First-principles data

| compound | symmetry | case | method | remark | result |
|---|---|---|---|---|---|
| zinc-blende Si0.5Ge0.5 | F-43m, #216 | substitutional Se on the Si site (SeSi), an ordered alloy, charge +1, spin 1/2, about Td symmetry, nucleus: Ge with 4 Si at 2.40 Å, 3.93 Å from the atom with the most spin, mean of 12 alike | PBEsol on HSE06 geometries | the isotropic part lacks core polarization | isotropic component of the germanium-73 hyperfine tensor -1.75 MHz; anisotropic ⁷³Ge hyperfine coupling constant b (A∥ = a + 2b) -0.10 MHz |
| bare (10-10) facet of hexagonal wurtzite ZnO | - | Cl atom (in Cl2Ti; bonded to Ti, and to Zn of the surface) of the adsorbed product of the step TiCl3* → TiCl2* + Cl* (earlier: TiCl4 dissociates at its bond to Cl), coverage 0.75 per nm² | PBEsol ΔSCF on r²SCAN+rVV10 geometries | not checked against measurements; the product may have lower forms | chemical shift ΔE_b of the chlorine 2p3/2 binding energy relative to chlorine bonded to titanium in TiCl4 vapour -2.22 eV |
| In-Ga-Zn oxide (amorphous, 1:1:2 metal atomic ratio) | - | Zn atom (bonded to 4 O; 3.76 Å from the defect) at an O vacancy with one H 2.1 Å away (charge -1; as H on metal; the missing O was bonded to 2 Ga and 1 Zn; the metals nearest to the vacant site are Ga at 1.4 Å, Ga at 1.4 Å, Zn at 2.1 Å, In at 3.1 Å and Zn at 3.1 Å) | HSE06 on r²SCAN geometries | such values missed their lab check; a learned potential made the glass; metals trap two of the electrons, and in HSE06 such forms are almost never as stable as charge +1 | zinc-67 quadrupolar coupling C_Q -11.2 MHz |
| Zn_4 on clean rutile TiO2(110) | - | unreacted with the surface | HSE06+D3(BJ)//r²SCAN+rVV10 | the same calculation in r2SCAN+rVV10 missed its lab check; the program warned about an electronic state; depends on the slab's thickness; the flat form isn't level | ΔE(upright or heaped − flat-lying) 0.51 eV |
| scission of the Ge–O linkage in Ge(GeH3)3–OGeH3 (cluster representing the native oxide on Ge) by H3PO4 in water | - | 3 further explicit waters, etchant at 1 mol/L, associative path | B3LYP-D4/C-PCM | this method missed its lab check | Gibbs energy change at 25 °C on going from the structure at the foot of the ωB97M-V barrier to the one at its top 46.3 kJ mol⁻¹ |
| bilayer of α-In2Se3-type Al2Te3 (fourfold side down) in AbBcA CbBaC stacking | - | sites lettered from the bottom, anions in capitals | DFT (LDA) | not checked against measurements; rough, as the gap is nearly or fully closed | energy of the valence band top measured from the vacuum level above -5.693 eV; energy of the conduction band bottom with the top-side vacuum level set to zero -5.698 eV |
| atomic I adsorbed on Al-terminated θ-CuAl2(001) precovered with 6.8 CH3 per nm² | - | 1.46 nm² cell | rev-vdW-DF2 | the surface itself rearranges; the layer rearranges into a higher form than its reference, and a lower one may exist | d(I_ads–Al_surf), shortest 2.78 Å |
| alpha-germanium selenide | Pnma, #62 | substitutional Ca on the Ge site (CaGe) | r²SCAN+rVV10 | - | net atomic charge of Ca from Bader analysis, defect charge state 0 1.48 e |
| aqueous conversion of [Cd(C3H2O4)2(H2O)3]²⁻ (octahedral, singlet, ligand bound by 3 carboxyl O) to [Cd(C3H2O4)2(H2O)]²⁻ (square pyramidal, singlet, ligand bound by 4 carboxyl O) | - | balanced by liquid water; ligand, in any protonation state: malonate | PBE0-D3(BJ)/SMD//B3LYP-D4 with no outer waters | not checked against measurements | standard-state Gibbs free energy change (25 °C) -1.1 kJ mol⁻¹ |
| pristine palladium (111) substrate | - | adsorbed product of the step WCl5 → WCl4* + Cl*, coverage 0.95 per nm² | r²SCAN on r²SCAN+rVV10 geometries | the product may have lower forms | adsorbate-modified work function 5.46 eV |
| yttrium and hydrogen co-doped monoclinic Hf0.5Zr0.5O2 (P21/c) with cation-site and anion-site dopant fractions of 6.25% and 3.12% respectively | - | stress-free, one quasi-random Hf15Zr15Y2O62H2 cell | hybrid DFT (HSE06) | not checked against measurements | ⟨ε_∞⟩ 4.35 |
| otherwise H-passivated Ge(001)-2×1 surface | - | reaction GeCl4(g) → GeCl3* + Cl* (dissociative adsorption; GeCl3 goes to the Sn atom and Cl to the Ge atom) at neighbouring atoms of two dimers in one row (bare Ge and bare Sn), 2.56 nm² cell | RPBE//r²SCAN+rVV10 | r2SCAN+rVV10 missed its lab check on barriers; a lower path may exist | E_a from the adsorbed state 0.10 eV; energy of the transition state above the separated reactants 0.51 eV; reverse activation energy 1.84 eV; E_a,overall (largest energy increase from any state to a later one) 0.51 eV |